Simulation summary

Sr$_{2}$Ru$_{3}$O$_{8}$ (110) [C2/m, no. 12], terminated by O over O and Sr, from the bulk band edges
functional: r²SCAN
IP: 3.8 eV